MACE-MPA-0 (machine-learned potential) predicts that FeCoPt$_{2}$ (Pmmm) has a bulk elastic modulus of 214 GPa.

DFT (PBEsol) gives MoNi (P4/mmm) a bulk elastic modulus of 261 GPa.